DFT (PBE) run on TaTi2SnSe8 (P2/m, #10), external pressure of 4 GPa (remark: doubtful) finished: DOS within ~0.4 eV of E_F = 0.351 states/eV per atom
r2SCAN meta-GGA run on Cd4Hg2S3Se3 (P3m1, #156) finished: m_h* (harmonic average over directions) = 0.209 mₑ